Computed values

DD-PBE0 gives nitrogen incorporated in place of oxygen in the amorphous InGaZnO$_4$ network (where the removed O had bonds to Ga (1.85 Å), Zn (2.05 Å) and In (2.16 and 2.55 Å)) (remark: a learned potential made the glass; not checked against measurements, and a related check on crystals missed; one site in one model) a transition level below conduction band (+1/-1) of 1.24 eV and a transition level above valence band (+1/-1) of 2.09 eV.

r2SCAN+rVV10//rev-vdW-DF2 gives the reaction acac* → CH3C(O)CC(CH3)O* + H* on Ru/Si-terminated CsCl-type RuSi(110) (acac: acetylacetonate) (remark: not checked against measurements) a reaction energy (each species adsorbed separately) of 0.00 eV.

binary-encounter-Bethe (BEB) theory on Hartree-Fock orbitals with an ωB97M-V threshold gives gaseous W(CO)5(N2) (name: pentacarbonyl(dinitrogen)tungsten) (remark: not checked against measurements; its ionization threshold is unsure; Hartree-Fock's electronic state may differ from DFT's) a total electron-impact ionization cross section at 8 eV of 0.0111 Å², a total electron-impact ionization cross section at 10 eV of 1.04 Å², a total electron-impact ionization cross section at 12 eV of 2.12 Å², a total electron-impact ionization cross section at 15 eV of 3.45 Å², a total electron-impact ionization cross section at 20 eV of 6.09 Å² and a total electron-impact ionization cross section at 30 eV of 12.3 Å².

DD-PBE0 on HSE06 geometries gives Si on N's site next to interstitial H in β-Si3N4 (P63/m) (charge +1, spin 1/2, on the N site with 3 Si at a mean 1.74 Å, about Cs symmetry, nucleus: Si with 3 N at 1.72 to 1.75 Å and 1 Si at 2.19 Å, 2.19 Å from the atom with the most spin, mean of 2 alike) (remark: this charge is never the stable one; the isotropic part lacks core polarization) an isotropic ²⁹Si hyperfine coupling a of -24.1 MHz and an axial ²⁹Si hyperfine coupling b (A∥ = a + 2b) of -4.39 MHz.

r2SCAN+rVV10 predicts that SiH$_3$ on clean Co(0001) (coverage 1.19 × 10¹⁴ cm⁻², molecular state) (remark: this method missed its lab check) has an adsorption energy (negative if bound) of -3.36 eV.

DD-PBE0 on HSE06 geometries predicts that Al on Si's site next to interstitial Fe in diamond cubic Si (Fd-3m) (charge +1, spin 2, about Cs symmetry, nucleus: Si with 3 Si at 2.35 to 2.36 Å, 1 Al at 2.46 Å and 1 Fe at 2.80 Å, 2.8 Å from the atom with the most spin) has a net spin on the atom (in its Voronoi cell) of 0.032 electrons.

LAK on r2SCAN geometries predicts that an In atom (neighbours O at 2.09, 2.10, 2.13, 2.25, 2.33 and 2.56 Å; nearest metal Zn at 3.21 Å; 3.46 Å from the defect) at interstitial H (charge 0; as H on metal; nearest metals Zn at 1.6 Å, Zn at 2.1 Å, Zn at 2.8 Å, Zn at 3.2 Å and In at 3.3 Å) in amorphous mixed oxide of indium, gallium and zinc in the atomic proportions 1:1:2 (remark: a learned potential made the glass; the structure isn't a minimum in HSE06; the isotropic part lacks core polarization; this form is never the stable one in HSE06) has an isotropic ¹¹⁵In hyperfine coupling of -25.4 MHz, a principal ¹¹⁵In hyperfine value (smallest in size) of -24.9 MHz, a principal ¹¹⁵In hyperfine value (middle in size) of -25.5 MHz and a principal ¹¹⁵In hyperfine value (largest in size) of -25.8 MHz.

harmonic transition-state theory on RPBE//rev-vdW-DF2 predicts that the dissociation of adsorbed Al(CH$_3$)$_2$ into adsorbed Al(CH$_3$) and CH$_3$ on the Al-terminated Al$_3$Ta(110) surface (remark: no saddle was found on the path) has a log10 of the forward rate constant in s⁻¹ (200 °C) of 12.4, a log10 of the forward rate constant in s⁻¹ (300 °C) of 12.7, a log10 of the forward rate constant in s⁻¹ (400 °C) of 12.9 and a log10 of the backward rate constant in s⁻¹ (300 °C, per site at unit coverages) of 13.0.

r²SCAN predicts that V_TiV_Si in orthorhombic titanium disilicide (Cmcm, No. 63) (remark: this method missed its lab check on diffusion in compounds; a lower path may exist) has a migration barrier (along a) of 2.20 eV, an activation energy of diffusion, formation plus migration (along a, stoichiometric crystal at 300 °C) of 4.18 eV, a migration barrier (along b) of 3.13 eV, an activation energy of diffusion, formation plus migration (along b, stoichiometric crystal at 300 °C) of 5.12 eV, a migration barrier (along c) of 2.23 eV and an activation energy of diffusion, formation plus migration (along c, stoichiometric crystal at 300 °C) of 4.22 eV.

optB88-vdW//rev-vdW-DF2 predicts that the reaction CH$_2$CHCCH$_2$* + O* → CH$_2$CHCCH* + OH* on the Rh(211) surface (remark: the same calculation in rev-vdW-DF2 missed its lab check) has an activation barrier from the separately adsorbed reactants of 0.99 eV.

ωB97M-V//ωB97X-D3(BJ) gives gaseous NiCpH (name: (cyclopentadienyl)hydridonickel) a Ni 3d share of the extra electron's orbital in the relaxed anion of 72 %, a C 2p share of the extra electron's orbital in the relaxed anion of 13 %, a Ni 4s share of the extra electron's orbital in the relaxed anion of 12 % and a root-mean-square radius of the extra electron's orbital in the relaxed anion of 1.4 Å.

rev-vdW-DF2//r2SCAN+rVV10 gives the reaction Si3H8(g) + H* → Si2H5* + SiH4(g) (exchange with a surface group; the molecule's Si atom gives one of its own H atoms to the leaving group, and takes the surface's) at a surface Ge atom next to Ge on H-terminated Si(001)-(2×1) (2.36 nm² simulation cell) (remark: not checked against measurements) an adsorption energy before reaction (negative if bound) of -0.45 eV, a reaction energy (from the separated reactants to the separated products) of -0.54 eV, a reaction energy (from the separated reactants to the adsorbed products, before desorption) of -0.74 eV and a desorption energy of the gaseous product of 0.20 eV.

r2SCAN+rVV10 gives one Ar atom in amorphous Si2N2O (at one cell's bottleneck, in a ring of 5 Si, 4 N and 1 O atoms, centred 2.05 Å from the nearest atom of the undisturbed glass, closest contact Ar to Si 2.43 Å, at the transition state) (remark: a learned potential made the glass) a Bader charge of Ar of -0.08 e, a largest displacement of an atom of the glass of 0.47 Å and a strain energy of the glass of 1.25 eV.

transition-state theory on rev-vdW-DF2//r2SCAN+rVV10 gives MoO2Cl2 adsorbed on a full inhibitor layer of (3-aminopropyl)triethoxysilane (bound by APTES + H* → SiC7H18NO2* + C2H6O; 1.4 per nm²) on amorphous SiO$_2$ with 4.1 OH/nm² (10 Pa gas pressure, 1.45 nm² cell) (remark: not checked against measurements; one patch of a glass that a learned potential made; the slab has a lower form; with estimated vibrations) a log10 of the equilibrium fractional coverage by the intact molecule, ignoring reactions (400 °C) of -8.5.

r2SCAN-D4//ωB97X-D3(BJ) gives dissociative ionization of gas-phase FeI$_3$ by electron impact to give FeI$_2$⁺ + I + 2e⁻ (remark: not checked against measurements; includes a large, rough spin-orbit shift; a ground state's spin is unsure) a thermochemical threshold energy at 0 K of 10.54 eV.

TASK on r2SCAN geometries predicts that InGaZnO4 (R3m) with Ti on 6.25% of the Ga sites (7.7×10²⁰ cm⁻³) (crystal with Ga and Zn in separate layers, periodic array of neutral dopants, at the undoped r2SCAN lattice, no spin-orbit coupling) (remark: not checked against measurements; dopant states pin the Fermi level, so the carrier count is an estimate) has a shift of the valence band edge on doping (aligned at the host's cores) of -0.039 eV, a spectral weight kept by the valence band edge of 96 %, a share of the valence band edge on Ti of 0.2 %, a shift of the conduction band edge on doping (aligned at the host's cores) of 0.011 eV, a spectral weight kept by the conduction band edge of 99 % and a share of the conduction band edge on Ti of 0.4 %.

LAK on r2SCAN geometries predicts that a Zn atom (bonded to 4 O; 2.76 Å from the defect) at interstitial H (charge -1; as H on metal; nearest metals In at 1.8 Å, Zn at 1.9 Å, In at 2.7 Å, Zn at 2.8 Å and Zn at 3.6 Å) in amorphous In-Ga-Zn oxide (In:Ga:Zn = 5:1:3) (remark: such values missed their lab check; a learned potential made the glass; usually not the lowest form at this charge; the sign means little, as η is near 1) has a quadrupole coupling C_Q of ⁶⁷Zn of -26.0 MHz.

r²SCAN gives a fluorine substitutional on oxygen complexed with hydrogen at an interstitial site (F$_{O}$–H$_{i}$) in anatase titanium dioxide (I4$_1$/amd, No. 141) (charge +2, C1 but nearly Cs symmetry, atom: the defect's H, with 1 O as neighbours) (remark: the defect's name may not fit its relaxed structure) an on-site force constant (stiffest axis, with all other atoms held) of 44.7 eV/Å², an on-site force constant (middle axis, with all other atoms held) of 3.01 eV/Å², an on-site force constant (softest axis, with all other atoms held) of 2.02 eV/Å² and a harmonic zero-point energy with H less that with D of 90 meV.

CCSD(T)//PBE0-D3(BJ) predicts that the gas-phase reaction InMe(NMe2)2 → InMe(NMe2) + NMe2 (remark: not checked against measurements) has a bond dissociation enthalpy at 298 K of 248.2 kJ/mol.

RPBE//r2SCAN+rVV10 gives the reaction HF(g) → HF(surface, split or whole) on (111)-oriented bixbyite Y$_2$O$_3$ hydroxylated to 3.1 bridging OH per nm² and then covered with 3.1 adsorbed HF per nm² (in-plane supercell area: 1.94 nm2) (remark: not checked against measurements; a rebuilt layer, which a real surface needn't reach) a mean reaction energy (from zero up to this coverage) of -1.57 eV and a mean reaction energy (from 2.1 per nm² up to this coverage) of -1.49 eV.

PW6B95-D3(BJ)//ωB97X-D3(BJ) predicts that the reactant complex for gas-phase abstraction from RuOF$_4$ by atomic hydrogen to give RuOF$_3$ and HF (spin doublet) (remark: not checked against measurements) has an enthalpy at 298 K relative to the separated reactants of 0.3 kJ/mol.

r2SCAN ΔSCF predicts that an In atom (neighbours O at 2.07, 2.08, 2.19, 2.29, 2.31 and 2.34 Å; nearest metal Ga at 3.20 Å) in amorphous In-Ga-Zn oxide (In:Ga:Zn = 2:2:1) (defect-free, quenched sample 1) (remark: not checked against measurements; a learned potential made the glass) has a core-level In 3d binding-energy shift (relative to its element's mean in the defect-free film) of 0.15 eV.

r2SCAN+rVV10 predicts that one HF molecule in hydrogenated amorphous silicon nitride (a-SiN:H, 20 at.% H, Si$_{44}$N$_{62}$H$_{26}$ supercell) (at one cell's bottleneck, in a ring of 7 Si and 7 N atoms, centred 0.88 Å from the nearest atom of the undisturbed glass, closest contact H to H 1.09 Å, at the transition state) (remark: the glass is a bond-switching model; for the intact gas, which may also react with the glass) has a harmonic wavenumber of the guest with the glass held still (highest mode) of 2400 cm-1, a harmonic wavenumber of the guest with the glass held still (2nd highest mode) of 1030 cm-1, a harmonic wavenumber of the guest with the glass held still (3rd highest mode) of 720 cm-1, a harmonic wavenumber of the guest with the glass held still (4th highest mode) of 420 cm-1 and a harmonic wavenumber of the guest with the glass held still (5th highest mode) of 250 cm-1.

HSE06 (relaxed in HSE06) gives an O-O dimer formed by self-trapped holes (peroxide, defect charge +2) in an amorphous oxide with cation ratio In:Ga:Zn = 4:1:1 (located within a few Å of an O atom contributing to the VBM, whose bonds were originally 1.92 and 1.92 Å to Zn and 2.04 Å to In, ε$_F$ at the CBM, relative to the defect-free host) (remark: a learned potential made the glass; not checked against measurements, and a related check on crystals missed; one site in one model) a formation energy (charge +2) of 2.60 eV.

r²SCAN predicts that an O atom (bonded to 1 In and 3 Zn; 3.85 Å from the defect) at interstitial H (charge +1; as a hydroxyl; nearest metals Zn at 2.3 Å, In at 2.6 Å, In at 2.6 Å, Zn at 2.6 Å and In at 2.9 Å) in amorphous indium zinc oxide with an atomic In:Zn ratio of 2:1 (remark: not checked against measurements; a learned potential made the glass; without the cell's charged background, about 0.2 eV higher per unit of positive charge; with the core hole its sign may differ) has an initial-state O 1s binding-energy shift (relative to its element's mean in the defect-free film) of -0.05 eV and an initial-state O 1s binding-energy shift (relative to the same atom without the defect) of -0.04 eV.

transition-state theory on rev-vdW-DF2//r2SCAN+rVV10 gives tricarbonyl(trimethylenemethane)ruthenium adsorbed on a full inhibitor layer of (dimethylamino)trimethylsilane (bound by SiMe3(NMe2) → SiC5H14N* + ½ H2; 1.9 per nm²), less one molecule per cell, on clean ruthenium (0001) surface (10 Pa gas pressure, 1.57 nm² cell) (remark: not checked against measurements; with estimated vibrations) a log10 of the equilibrium fractional coverage by the intact molecule, ignoring reactions (250 °C) of 0.0.

r2SCAN+rVV10 predicts that monoclinic (P21/c) HfO2 with Al on 12.5% of the cation sites and Ta on 12.5% of the cation sites (stress-free, one quasi-random Hf24Al4Ta4O64 cell) has a mean static permittivity (at fixed strain) of 18.4, a lowest principal static permittivity (at fixed strain) of 15.4, a middle principal static permittivity (at fixed strain) of 19.2 and a highest principal static permittivity (at fixed strain) of 20.8.

GGA-PBEsol predicts that wurtzite AlN co-doped with Sr (4.17% of cation sites) and Sn (4.17% of cation sites) (zero stress, one Al$_{44}$Sr$_2$Sn$_2$N$_{48}$ special quasirandom structure (SQS)) has a static permittivity perpendicular to c (at fixed strain) of 8.85 and a static permittivity along c (at fixed strain) of 11.13.

GGA-PBEsol gives titanium-doped HfO$_2$ in the polar Pca2_1 phase, Ti on 12.5% of cation sites (single-domain (001) epitaxial film at 0% in-plane biaxial strain, single Hf$_{28}$Ti$_4$O$_{64}$ SQS, 1 ∥ long axis, 3 ∥ polarization defined relative to the fluorite phase) (remark: not checked against measurements) an elastic constant C44 of 85 GPa, an elastic constant C55 of 79 GPa and an elastic constant C66 of 125 GPa.

HSE gives an N atom (bonded to 3 Si at 1.69 to 1.76 Å; 1.6 Å into the amorphous Si3N4 from the interface at the N face (000-1) of Al0.25Ga0.75N) in a stack of Si$_3$N$_4$/Al$_{0.25}$Ga$_{0.75}$N (polar faces) (remark: one small model of the interface) an intrinsic-atomic-orbital (IAO) charge of N (ground state) of -1.09 e.

r2SCAN-D4//ωB97X-D3(BJ) predicts that the gas-phase reaction HfCp2Cl2 + Si(OH)3(Si(OH)3) → Hf(Si(OH)3)Cp2Cl + SiCl(OH)3 (second reactant: a molecular model of an oxygen vacancy, which is an Si-Si bond; surface modeled: silica) (remark: not checked against measurements; another of the model's groups binds in the highest saddle, which may lie too low) has an activation enthalpy at 298 K (from separated reactants, singlet path) of 112.3 kJ/mol.

r2SCAN + Landauer transport gives the MoSi$_2$(110)/Cl/MoSi$_2$(110) contact (C11b leads, 11.3 Cl atoms/nm²) (stack given from the bottom upwards, close-packed rows aligned) (remark: this method missed its lab check on sharp joins of pure metals; an idealized interface; sensitive to the cell, as the crystal has few channels) a specific resistance of one spin channel alone (spin up) of 244 fΩ m² and a specific resistance of one spin channel alone (spin down) of 284 fΩ m².